Simulation summary

PBEsol gives cubic perovskite PTO (Pm-3m starting model) an energy relative to the P4mm structure of 18.23 meV/atom.